With ωB97X-D3(BJ), we obtain for the vapor-phase exchange reaction of MoI4 with SiH3N(CH3)2 yielding Mo(N(CH3)2)I3 and SiH3I a Mo-N bond length in the first product (bond formed by the reaction) of 1.85 Å, a Mo–N Mayer bond order in the first product (new bond) of 1.22, a first product's Hirshfeld charge on molybdenum of 0.44 e, a new Si–I bond length in the second product of 2.42 Å, a Si–I Mayer bond order in the second product (new bond) of 1.14 and a Hirshfeld (stockholder) charge on the second product's Si atom of 0.28 e.

Calculations on an intermediate of the gas-phase reaction Mo(N(CH3)2)4 + cyclo[NHSiH2NHSiH2] → Mo(NHSiH2NHSiH2N(CH3)2)(N(CH3)2)3 (singlet, with both the old and the new bonds; second reactant: a molecular model of a silazane ring of two Si; surface modeled: silicon nitride) with ωB97X-D3(BJ) yield a Mo–N separation for the bond that undergoes scission in the reaction of 2.22 Å, a bond order (Mayer) of the Mo–N bond broken on going from reactants to products of 0.44, a Si–N separation for the bond that undergoes scission in the reaction of 2.00 Å, a bond order (Mayer) of the Si–N bond broken on going from reactants to products of 0.63, a separation of the molybdenum and nitrogen atoms between which the reaction forms a bond of 2.23 Å and a Mo-N Mayer bond order (bond formed by the reaction) of 0.46.